Computed values

1. (100) skutterudite NiSb3 surface, terminated by half a layer of Sb over Sb and Ni: r2SCAN work function 4.51 eV
2. (010) Co5Al3 surface (Cmmm), terminated by Co3Al over Co2Al2: r2SCAN work function 4.89 eV
3. NiAsSe (P213), (210) surface, ending in half a plane of Ni over AsSe: r2SCAN work function 5.00 eV
4. (10-10) epsilon-Fe2N surface, terminated by Fe2N over Fe2N and Fe2N: r2SCAN work function 4.43 eV
5. (001) La2Pt3Ge surface (Pmm2), terminated by La over Pt: r2SCAN work function 2.32 eV
6. Zr5Sb3P (P63/mcm), (10-11) surface, ending in half a plane of Zr2P over ZrSb, ZrSb, ZrSb, Zr2P and Sb: r2SCAN work function 3.88 eV
7. Pt5InP (P4/mmm), (101) surface, ending in half a plane of Pt over Pt and Pt: r2SCAN work function 4.92 eV
8. (110) Y5Al2Sb surface (I4/mcm), terminated by 2 Y over Al: r2SCAN work function 2.89 eV
9. (11-1) Bi5Fe2O12 surface (C2/m), terminated by Bi over 3 O: r2SCAN work function 4.81 eV
10. (102) La2PdPtZn4 surface (Amm2), terminated by La over La, Zn and Pt: r2SCAN work function 2.26 eV
11. (10-10) LaCrGe3 surface (P6_3/mmc), terminated by Ge over La: r2SCAN work function 3.89 eV
12. (10-11) TaMn2 surface (P6_3/mmc), terminated by Ta over TaMn: r2SCAN work function 4.23 eV